Simulation summary

According to HSE06 + Boltzmann transport with a constant mean free path, Zr5Sn3N (No. 193) (r2SCAN structure) (remark: the same calculation in r2SCAN missed its lab check) has an ordinary weak-field Hall coefficient at 295 K (negative if electron-like) (field along a) of 4.70 ×10⁻¹⁰ m³/C, an ordinary weak-field Hall coefficient at 295 K (negative if electron-like) (field along c) of 11.4 ×10⁻¹⁰ m³/C and an ordinary weak-field Hall coefficient at 295 K (negative if electron-like) (averaged over directions) of 6.95 ×10⁻¹⁰ m³/C. At the HSE06 + Boltzmann transport with a constant mean free path level, Ca3TlN (Pm-3m) (r2SCAN structure) (remark: the same calculation in r2SCAN missed its lab check; the mean Hall coefficient's sign depends on the scattering that is assumed) shows an ordinary weak-field Hall coefficient at 295 K (negative if electron-like) of -0.302 ×10⁻¹⁰ m³/C. At the LAK + Boltzmann transport with a constant mean free path level, NbPtSi (No. 62) (r2SCAN structure, axes b < a < c) (remark: the same calculation in r2SCAN missed its lab check) shows an ordinary weak-field Hall coefficient at 295 K (negative if electron-like) (field along a) of -2.71 ×10⁻¹⁰ m³/C, an ordinary weak-field Hall coefficient at 295 K (negative if electron-like) (field along b) of -6.82 ×10⁻¹⁰ m³/C, an ordinary weak-field Hall coefficient at 295 K (negative if electron-like) (field along c) of -0.157 ×10⁻¹⁰ m³/C and an ordinary weak-field Hall coefficient at 295 K (negative if electron-like) (averaged over directions) of -3.23 ×10⁻¹⁰ m³/C. At the r²SCAN+SOC + Boltzmann transport with a constant relaxation time level, Ta3B2 (P4/mbm) (r2SCAN structure) (remark: the same calculation in r2SCAN missed its lab check on Hall coefficients for a constant mean free path) shows an ordinary weak-field Hall coefficient at 295 K (negative if electron-like) (field along a) of 1.39 ×10⁻¹⁰ m³/C, an ordinary weak-field Hall coefficient at 295 K (negative if electron-like) (field along c) of 2.94 ×10⁻¹⁰ m³/C and an ordinary weak-field Hall coefficient at 295 K (negative if electron-like) (averaged over directions) of 1.91 ×10⁻¹⁰ m³/C.